formula, symmetry, functional, average of the 2 shortest interatomic distances from the Zn site [Å]
SnZnO2, "Cm, no. 8", rev-vdW-DF2, 1.947